Simulation summary

Formula  Case  Method  Remark  Result
β-Si3N4(10-10) with 4.5 NH2 and 4.5 NH per nm²  etch step (*N)Si(OH)3 + H2O(g) + H2O(g) → *NH + H2O(g) + Si(OH)4(g) (H2O breaking the last Si-N back bond, with a second H2O as the proton's relay; once the site has reacted with 2 H2O; the site also has a dative bond to *NH2), 1.32 nm² cell  r²SCAN+rVV10  this method missed its lab check on barriers; a barrierless path may exist; a higher saddle may lie on the way; a lower path may exist  energy barrier from the adsorbed reactants to the transition state 1.16 eV; relative TS energy (separated reactants = 0) -0.25 eV; E_a,rev (from an intermediate) 1.90 eV; overall energy barrier (largest increase from any state to a subsequent one, including desorption) 1.91 eV
F-adsorbed W(100) (θ = 1.3 F/nm², initially adsorbate-free surface)  surface unit cell of 0.80 nm²  r²SCAN+rVV10  from a provisional projection; r2SCAN+rVV10's magnetism here may be an artefact  ⟨ICOHP⟩ of F–W bonds, added F bound to 1 W -5.91 eV; ICOBI_avg (F–W) for added F with 1 F–W bonds 0.66